DFT results

ordered In0.5Ga0.5P (space group P3m1, trigonal), P3m1 order with 38% unlike pairs
functional: GFN1-xTB (tight binding)
E_rel (reference: P3m1 ordering, 25% unlike pairs): -13.14 meV/atom

TiSnS4 (space group P3m1, trigonal)
functional: GW (G₀W₀@PBE)
calculated E_gap: 1.36 eV